Calculated properties

| Crystal | Symmetry | Theory | Result |
|---|---|---|---|
| Zr2HfLuN | P4/mmm, no. 123 | PET-MAD-S 1.6 (machine-learned potential) | G_H 58.31 GPa; Hill-averaged Young's modulus 150.2 GPa; elastic constant C11 164.4 GPa; elastic constant C12 90.15 GPa; elastic constant C13 88.66 GPa; elastic constant C33 200.5 GPa |
| WNa3O3F3 | R3, no. 146 | Hartree-Fock | G_H 27.52 GPa; Hill-averaged Young's modulus 69.23 GPa; elastic constant C11 93.07 GPa; elastic constant C12 33.97 GPa; elastic constant C13 25.74 GPa |
| Zn2HgGe3As6 | C2 | SevenNet-0 (machine-learned potential) | G_H 13.91 GPa; Hill-averaged Young's modulus 38.47 GPa; VRH Poisson's ratio 0.383; v_L (polycrystal) 3.605 km s⁻¹; isotropic aggregate V_S 1.573 km s⁻¹; Debye temperature derived from elastic moduli 181.9 K |
| SnAl3Sr2 | R-3m, no. 166 | MACE-MPA-0 (machine-learned potential) | G_H 28.76 GPa; Hill-averaged Young's modulus 71.01 GPa; elastic constant C11 87.85 GPa; elastic constant C12 24.59 GPa; elastic constant C13 27.96 GPa; elastic constant C33 66.87 GPa |
| Ga2InB2As5 | R3m, no. 160 | PBEsol | G_H 45.01 GPa; Hill-averaged Young's modulus 113.5 GPa; elastic constant C11 129.0 GPa; elastic constant C12 49.30 GPa; elastic constant C13 42.08 GPa; elastic constant C33 193.0 GPa |
| GaAgSe2O8 | C2/m, no. 12 | PBEsol | G_H 23.65 GPa; Hill-averaged Young's modulus 59.96 GPa; VRH Poisson's ratio 0.268; v_L (polycrystal) 3.959 km s⁻¹; isotropic aggregate V_S 2.230 km s⁻¹; Debye temperature derived from elastic moduli 310.3 K |
| GaZn2Eu2Ca | I4mm, no. 107 | PET-OMat-S (machine-learned potential) | G_H 23.31 GPa; Hill-averaged Young's modulus 56.73 GPa; frequency of the highest optical mode at Γ in the computed cell 160.5 cm-1; energy relative to the composition-weighted average of Ca3Zn2Ga and Eu3Zn2Ga in their P4/mmm forms -3.878 meV per atom; VRH Poisson's ratio 0.217; v_L (polycrystal) 3.332 km s⁻¹ |
| ordered Si2.5Ge0.5P4 | R-3m, no. 166 | MACE-MPA-0 (machine-learned potential) | G_H 34.71 GPa; Hill-averaged Young's modulus 94.07 GPa; frequency of the highest optical mode at Γ in the computed cell 423.3 cm-1; energy relative to the composition-weighted average of Ge3P4 and Si3P4 in their Fd-3m forms 13.83 meV per atom; VRH Poisson's ratio 0.355; v_L (polycrystal) 7.057 km s⁻¹ |